Simulation summary

Compound  Case  Theory  d_Mo-Ti (mean, added atom–substrate bonds) [angstrom]
molybdenum (211) surface (bcc) with one chemisorbed or physisorbed titanium atom per cell  cell cross-section parallel to the surface: 146 Å²  r2SCAN  2.82